Computed values

## reaction MoO2I2(g) + 3/2 N2H4(g) → Mo(s) + 3/2 N2(g) + 2 H2O(g) + 2 HI(g)
RPBE//rev-vdW-DF2 results
remark: this method missed its lab check, putting depositions too far uphill
ΔE_rxn (electronic): 0.22 eV
ΔG_rxn (200 °C, each gas at 1 bar): -2.12 eV
ΔG_rxn (300 °C, each gas at 1 bar): -2.53 eV
ΔG_rxn (400 °C, each gas at 1 bar): -2.93 eV

## reaction Ti(N(CH3)2)3Cp(g) + 3 Al(CH3)3(g) → Al3Ti(s) + 3 CH3NCH2(g) + 7 C2H4(g) + 7/2 H2(g)
optB88-vdW//rev-vdW-DF2 results
remark: this method missed its lab check, putting depositions too far uphill
ΔE_rxn (electronic): 9.23 eV
ΔG_rxn (200 °C, each gas at 1 bar): 2.69 eV
ΔG_rxn (300 °C, each gas at 1 bar): 1.51 eV
ΔG_rxn (400 °C, each gas at 1 bar): 0.34 eV

## reaction Co(acac)3(g) + 9/2 SiH2I2(g) → CoSi2(s) + 5/2 SiI2(g) + 9/2 C2H2(g) + 6 CO(g) + 21/2 H2(g) + 4 I(g), acac: acetylacetonate
r2SCAN+rVV10//rev-vdW-DF2 results
remark: this method missed its lab check, putting depositions too far uphill
ΔE_rxn (electronic): 32.35 eV
ΔG_rxn (200 °C, each gas at 1 bar): 15.52 eV
ΔG_rxn (300 °C, each gas at 1 bar): 12.51 eV
ΔG_rxn (400 °C, each gas at 1 bar): 9.48 eV

## the reaction 12 Mo(s) + chd(g) → 6 Mo2C(s) + 4 H2(g), chd: 1,3-cyclohexadiene
rev-vdW-DF2 results
remark: not checked against measurements
ΔE_rxn (electronic): -3.73 eV
ΔG_rxn (200 °C, each gas at 1 bar): -6.25 eV
ΔG_rxn (300 °C, each gas at 1 bar): -6.57 eV
ΔG_rxn (400 °C, each gas at 1 bar): -6.91 eV

## reaction 13 NiSi(s) + Ni(CH2CHCH2)2(g) → 7 Ni2Si(s) + 6 SiC(s) + 5 H2(g)
RPBE//rev-vdW-DF2 results
remark: this method missed its lab check, putting depositions too far uphill
ΔE_rxn (electronic): -0.91 eV
ΔG_rxn (200 °C, each gas at 1 bar): -3.69 eV
ΔG_rxn (300 °C, each gas at 1 bar): -4.08 eV
ΔG_rxn (400 °C, each gas at 1 bar): -4.46 eV

## reaction 1/2 [NiCl2]2(g) + 8 SiH2Cl2(g) → NiSi2(s) + 6 SiHCl3(g) + 5 H2(g)
r2SCAN+rVV10//rev-vdW-DF2 results
remark: this method missed its lab check, putting depositions too far uphill
ΔE_rxn (electronic): -3.86 eV
ΔG_rxn (200 °C, each gas at 1 bar): -4.70 eV
ΔG_rxn (300 °C, each gas at 1 bar): -4.83 eV
ΔG_rxn (400 °C, each gas at 1 bar): -4.98 eV

## the reaction Ir(acac)3(g) + 9/2 H2(g) → Ir(s) + 3 CH3CHCH2(g) + 3 CH2CO(g) + 3 H2O(g), acac: acetylacetonate
RPBE//rev-vdW-DF2 results
remark: this method missed its lab check, putting depositions too far uphill
ΔE_rxn (electronic): 0.75 eV
ΔG_rxn (200 °C, each gas at 1 bar): -2.83 eV
ΔG_rxn (300 °C, each gas at 1 bar): -3.62 eV
ΔG_rxn (400 °C, each gas at 1 bar): -4.39 eV

## reaction [RuF5]2(g) + 11/2 SiH3N(CH3)2(g) → Ru2Si3(s) + 5/2 SiF4(g) + 11/2 CH3NCH2(g) + 11 H2(g)
optB88-vdW//rev-vdW-DF2 results
remark: this method missed its lab check, putting depositions too far uphill
ΔE_rxn (electronic): -14.53 eV
ΔG_rxn (200 °C, each gas at 1 bar): -22.96 eV
ΔG_rxn (300 °C, each gas at 1 bar): -24.44 eV
ΔG_rxn (400 °C, each gas at 1 bar): -25.94 eV